Calculated properties

Calculations on the H interstitial (H$_\text{i}$) in amorphous Zr$_2$Al$_2$O$_7$ (mean over sites) with hybrid DFT (HSE06) (remark: this method failed its lab check; a learned potential made the glass) yield a transition level above valence band (+1/-1) of 3.72 eV and a transition level below conduction band (+1/-1) of 1.55 eV.

With r²SCAN+rVV10, we obtain for amorphous Hf$_{13.9}$Zr$_{12.2}$Al$_{8.7}$O$_{65.2}$ (remark: a learned potential made the glass; this method failed its lab check; its conductivities tend to be low) a Allen-Feldman thermal conductivity at 300 K of 0.901 W/(m K) and a thermal diffusivity at 300 K of 0.359 mm²/s.

Calculations on amorphous SiB$_2$C$_{17}$ (density 3.046 g/cm³) with r²SCAN+rVV10 (remark: a learned potential made the glass) yield a pressure of 5.9 GPa.

Calculations on amorphous B$_{24.4}$Al$_{15.6}$O$_{60}$ with DFT (r2SCAN) (remark: a learned potential made the glass) yield a static dielectric constant of 5.095.

Calculations on substitutional Bi on the Nb site (Bi$_\text{Nb}$) in amorphous Nb$_2$O$_5$ (mean over sites) with hybrid DFT (HSE06) (remark: this method failed its lab check; a learned potential made the glass; the carrier often lies away from the defect) yield a transition level above valence band (-2/-3) of 3.92 eV and a transition level below conduction band (-2/-3) of 0.39 eV.

With r²SCAN with HSE06's shift, we obtain for amorphous Hf$_{16.7}$Si$_{16.7}$O$_{66.7}$ (remark: a learned potential made the glass) a calculated Tauc gap of 5.897 eV and a refractive index at 633 nm of 1.788.

Calculations on the Al interstitial (Al$_\text{i}$) in amorphous La$_2$Si$_2$O$_7$ with hybrid DFT (HSE06) (remark: this method missed its lab check; a learned potential made the glass) yield a standard deviation over sites of the vertical level above valence band (charge +2 to +3) of 0.70 eV and a standard deviation over sites of the vertical level above valence band (charge +1 to +2) of 0.70 eV.

With hybrid DFT (HSE06), we obtain for the Ag interstitial (Ag$_\text{i}$) in amorphous WO$_3$ (mean over sites) (remark: this method failed its lab check; a learned potential made the glass) a transition level above valence band (+2/+1) of 1.05 eV and a transition level below conduction band (+2/+1) of 2.72 eV.

Calculations on amorphous GeAsTeSe (atomic ratio Ge:As:Te:Se = 24:10:42:24) with r²SCAN+rVV10 (remark: a learned potential made the glass) yield a mean Born charge (As) of 1.05 e, a mean Born charge (Ge) of 2.27 e, a mean Born charge (Se) of -1.59 e and a mean Born charge (Te) of -0.57 e.

With r²SCAN+rVV10, we obtain for amorphous Ta$_{16}$Si$_{8.6}$Hf$_{6.1}$O$_{69.3}$ (remark: a learned potential made the glass) a Cahill-Pohl minimum thermal conductivity at 300 K of 0.78 W/(m K), a Cahill-Pohl minimum thermal conductivity at high temperature of 0.84 W/(m K), a longitudinal speed of sound of 4.12 km/s and a transverse speed of sound of 2.31 km/s.

Calculations on amorphous Si$_{18.3}$Al$_{12.3}$Y$_{6.7}$O$_{57.6}$N$_5$ with DFT (r2SCAN) (remark: a learned potential made the glass) yield a formation energy of -2.961 eV/atom.

Calculations on amorphous AsTeSe (atomic ratio As:Te:Se = 18:38:44) with r²SCAN with HSE06's shift (remark: a learned potential made the glass) yield a refractive index at 1550 nm of 3.738.